DFT results

When a Zn atom (bonded to 4 O; 2.58 Å from the defect) at interstitial H (charge -1; as a hydroxyl; nearest metals Zn at 2.4 Å, Zn at 2.4 Å, Zn at 2.6 Å, Zn at 2.6 Å and Zn at 2.7 Å) in amorphous gallium zinc oxide with an atomic Ga:Zn ratio of 1:5 is calculated with r2SCAN meta-GGA (remark: not checked against measurements; a learned potential made the glass; metals trap two of the electrons, and in HSE06 such forms are almost never as stable as charge +1; includes a lasting rearrangement of the glass; without the cell's charged background, about 0.2 eV higher per unit of positive charge; with the core hole its sign may differ), the Zn 1s binding energy shift without final-state effects, relative to the Zn average in the defect-free film is -0.34 eV and the initial-state Zn 1s core-level binding energy shift relative to the same atom in the defect-free structure is -0.05 eV.
When a Zn atom (neighbours O at 1.93, 1.97, 2.05 and 2.05 Å; nearest metal Ga at 3.16 Å; 2.48 Å from the defect) at interstitial H (charge +1; as a hydroxyl; nearest metals Zn at 2.4 Å, Zn at 2.5 Å, Zn at 2.6 Å, In at 2.8 Å and In at 3.6 Å) in amorphous In-Ga-Zn oxide (In:Ga:Zn = 4:2:3) is calculated with r2SCAN meta-GGA (remark: not checked against measurements; a learned potential made the glass; includes a lasting rearrangement of the glass; without the cell's charged background, about 0.2 eV higher per unit of positive charge; with the core hole its sign may differ), the Zn 1s binding energy shift without final-state effects, relative to the Zn average in the defect-free film is 0.05 eV and the initial-state Zn 1s core-level binding energy shift relative to the same atom in the defect-free structure is 0.26 eV.